Relaxed structures from a DFT study of SiI3 adsorbed on Si-terminated C49-TiSi2(021) (axes a < c < b)

They can include metastable forms and reference structures, such as a clean host or a free molecule. Learned potentials proposed many of the starting structures, and made any amorphous part.

A slab (I3Si61Ti30), relaxed in rev-vdW-DF2 with the first 50 atoms held:
94
Lattice="11.7086 0 0 -1.6479 11.592 0 0 0 25" pbc="T T F"
Si 1.822 2.099 6
Si 10.859 4.418 6
Si 8.188 6.736 6
Si 5.517 9.055 6
Si 2.845 11.373 6
Si 8.806 2.053 6.371
Si 6.135 4.371 6.371
Si 3.464 6.689 6.371
Si 0.793 9.008 6.371
Si 9.83 11.326 6.371
Ti 7.108 0.096 7.026
Ti 4.437 2.414 7.026
Ti 1.766 4.732 7.026
Ti -0.906 7.051 7.026
Ti 8.132 9.369 7.026
Ti 11.299 2.226 7.299
Ti 8.627 4.544 7.299
Ti 5.956 6.863 7.299
Ti 3.285 9.181 7.299
Ti 0.614 11.499 7.299
Si 9.6 0.269 7.954
Si 6.929 2.587 7.954
Si 4.258 4.906 7.954
Si 1.586 7.224 7.954
Si -1.085 9.543 7.954
Si 4.876 0.222 8.325
Si 2.205 2.541 8.325
Si -0.466 4.859 8.325
Si 8.571 7.177 8.325
Si 5.9 9.496 8.325
Si 0.732 0.844 9.162
Si 9.77 3.162 9.162
Si 7.098 5.481 9.162
Si 4.427 7.799 9.162
Si 1.756 10.117 9.162
Si 7.717 0.797 9.533
Si 5.045 3.115 9.533
Si 2.374 5.434 9.533
Si -0.297 7.752 9.533
Si 8.74 10.07 9.533
Ti 3.347 1.158 10.188
Ti 0.676 3.477 10.188
Ti 9.713 5.795 10.188
Ti 7.042 8.114 10.188
Ti 4.371 10.432 10.188
Ti 10.209 0.97 10.46
Ti 7.538 3.289 10.46
Ti 4.866 5.607 10.46
Ti 2.195 7.926 10.46
Ti -0.476 10.244 10.46
Si 5.827 1.347 11.137
Si 3.203 3.656 11.148
Si 0.512 5.975 11.132
Si 9.53 8.306 11.12
Si 6.859 10.606 11.128
Si 1.114 1.273 11.478
Si 10.153 3.577 11.457
Si 7.465 5.927 11.481
Si 4.814 8.272 11.483
Si 2.171 10.576 11.499
Si 8.664 1.903 12.3
Si 3.365 6.551 12.33
Si 0.691 8.875 12.312
Si 9.711 11.188 12.317
Si 6.088 4.326 12.563
Si 3.896 1.822 12.808
Si 1.339 4.091 12.808
Si 10.289 6.53 12.768
Si 7.613 8.806 12.793
Si 4.944 11.083 12.775
Ti 11.204 2.134 13.285
Ti 8.649 4.47 13.268
Ti 5.878 6.916 13.32
Ti 3.228 9.103 13.325
Ti 0.565 11.391 13.307
Ti 6.429 1.995 13.604
Ti 1.131 6.69 13.606
Ti 10.159 9.018 13.598
Ti 7.477 11.335 13.612
Ti 3.793 4.352 13.722
Si 11.049 4.627 14.027
Si 4.754 0.029 14.276
Si 5.806 9.44 14.348
Si 1.883 2.171 14.361
Si 8.511 7.141 14.408
Si 8.846 2.175 14.607
Si 3.611 6.797 14.638
Si 0.872 9.118 14.622
Si 9.917 11.439 14.635
Si 6.983 5.319 14.941
I 5.42 3.131 15.934
Si 2.442 3.842 15.896
I 0.27 5.676 16.25
I 2.383 3.059 18.282
